Calculated properties

* H interstitial in an amorphous In-Si mixed oxide (In:Si = 5:1 by moles of metal): HSE06 (relaxed in HSE06) (remark: a learned potential made the glass; not checked against measurements; leaves out levels buried in the valence band; some of its traps are shallow in r2SCAN, and may ionise in a larger cell) σ(ε_KS) of the filled defect level over sites, charge -1, OH group with two trapped electrons nearby 0.31 eV
* H_O in a-InSiO (In:Si = 14:1): HISS (remark: a learned potential made the glass; not checked against measurements; leaves out levels buried in the valence band; some of its traps are shallow in r2SCAN, and may ionise in a larger cell) std. dev. over sites of the occupied defect KS level, charge -1 0.40 eV